Simulation summary

Cu$_2$CdSnSeS$_3$ (Cm)
functional: r²SCAN
volumetric mass density: 5.04 g cm⁻³
E$_{hull}$ (compound itself excluded from the hull): 18 meV/atom
E$_{coh}$: 3.43 eV per atom

Rb2NaMoCl6 (Fm-3m)
functional: HSE
maximum local moment m$_{max}$: 2.07 μ_B
magnetization: 0.00 T
E(lowest non-FM order) − E(FM): -3 meV per magnetic atom

MgTi4N5 (Immm)
functional: phonons alone in r²SCAN, at 300 K
electron mean free path λ at 300 K (r2SCAN): 3.8 nm

UB12 (Fm-3m)
functional: r²SCAN
computed bandgap energy: 0.00 eV
experimental value: band gap 0 eV (cubic UB12 type, a metal, no gap)

AgIn2AsTe2 (I-4m2)
functional: r²SCAN+rVV10
atomic volume: 31.6 Å³/atom

Ag2CdGeTe3Se (Cm)
functional: r²SCAN+rVV10
atomic volume: 30.1 Å³/atom

Ba3Ga4 (Immm)
functional: r²SCAN+rVV10
volumetric mass density: 5.12 g cm⁻³
E$_{hull}$ (compound itself excluded from the hull): 32 meV/atom
E$_{coh}$: 3.19 eV per atom
electronic DOS g(E$_F$): 0.83 per eV per atom

Tl2Ti4O9 (C2/m), gap: HSE06, wavelength: 589, thickness: 500
functional: an independent-particle absorption spectrum (r²SCAN, shifted to HSE06's gap)
computed optical absorption edge minus bandgap: 0.27 eV
index of refraction at 589 nm: 2.33
Δn at 589 nm: 0.109